Calculated properties

- barium yttrium oxide (Cmcm): PET-MAD-S 1.6 (machine-learned potential) volume 15.9 Å³ per atom
- BaCaGe4S10 (P1): GGA-PBEsol volume 22.2 Å³ per atom
- CsScSeTe (R3m): r²SCAN volume 32.8 Å³ per atom
- LuO3 (Cmcm), biaxially strained by +2% in the (001) plane: GGA-PBEsol volume 11.3 Å³ per atom
- cadmium germanium nitride (I-42d): r2SCAN-L volume 13.3 Å³ per atom
- MnIrRhSn (Pmmm): DFT-LDA (remark: not the ground state) volume 14.7 Å³ per atom
- NbMoSi4C6 (Pmm2): HSE volume 11.3 Å³ per atom
- BaIrO6Si (P312), +1% uniaxial strain parallel to [11-20]: HSE03 volume 13.8 Å³ per atom
- As4NiZr2 (P-4m2): HSE12s+SOC volume 17.6 Å³ per atom
- ordered Ba0.75Ca0.25 (Fm-3m): MS2 volume 57.7 Å³ per atom
- Cl6K2S (C2/m): PET-MAD-S 1.6 (machine-learned potential) volume 25.5 Å³ per atom
- ordered Sn0.5Ge2.5Pb2 (R3m): HSE volume 31.2 Å³ per atom
- Ga3O8ScZn2 (R-3m): r²SCAN volume 10.7 Å³ per atom
- In7NP6 (I-4m2): HSE volume 23.9 Å³ per atom
- Se2I (C2/m): HSE06+D3(BJ) volume 29.3 Å³ per atom
- HfNbS4Se4Sn2 (P-1): r2SCAN+D3(BJ) volume 24.0 Å³ per atom